The (110) surface of MoReS2Te2 (Imm2) (15.1 Å film) was studied in r2SCAN, where its workfunction equals 4.78 eV. Phosphorus at the sulfur position (6-fold site) in a sheet of Bi2GeS2Te2 (1 in 8) was studied in PBEsol, where its a-axis length equals 4.074 Å, its thickness d from the bottommost to the topmost atom equals 10.45 Å, its avg. dopant–NN distance (6 neighbors) equals 2.914 Å and its relative variation of the area per atom equals -0.799 %. Within PBE, a (11-20) slab of trigonal ordered Mg0.5Zn0.5Se (P3m1) (8.3 Å film) is found to have a valence band maximum below the vacuum level of 6.04 eV. Within PBE+D3(BJ), the neutral carbon interstitial in nevskite (bismuth monoselenide) (36-atom cell, Bi-rich) is found to have a formation enthalpy of 4.41 eV. tetragonal AuPt (P4/mmm) was studied in PBE (remark: doubtful: it includes the strain energy of another functional's geometry), where its mixing energy relative to Pt and Au in the Fm-3m structure equals 77.98 meV/atom. Within r2SCAN, CuAl2-type NiZr2 is found to have a D(E) averaged from about 0.4 eV below to about 0.4 eV above EF of 1.049 states/eV per atom. Within revPBE+D3(BJ), tetragonal AgBrCl5InRb2 (I4mm) (remark: doubtful: the cell and its end members may not have kept one structure) is found to have a mixing enthalpy with respect to Fm-3m Rb2AgInBr6 and Fm-3m Rb2AgInCl6 of 2.804 meV/atom. Within rev-vdW-DF2, a nanosheet of orthorhombic BN (boron nitride) (Fmm2) (5 layers) is found to have a calculated band-gap energy of 4.28 eV. Measurements on BN (hexagonal, P63/mmc) find a band gap of 5.9 eV (monolayer, 298 K, approximate value). triclinic Pd3PtS4Se4 (P-1) was studied in PBEsol, where its mixing enthalpy with respect to P21/c PdSeS and P21/c PtSeS equals 2.071 meV/atom. Within PBEsol, a (111) slab of cubic Ga3Li (Pm-3m) (9.3 Å film) (remark: doubtful) is found to have a D(E) averaged from about 0.2 eV below to about 0.2 eV above EF of 0.354 states/eV per atom. A (010)-oriented slab of Ta2O5 (tantalum pentoxide) (about 13 Å thick, with S for the outermost O) was studied in PBE, where its workfunction equals 4.47 eV. Within r2SCAN, the (0001) surface of Cu3Sn (P63/mmc) (4.2 Å film) is found to have a workfunction of 4.44 eV.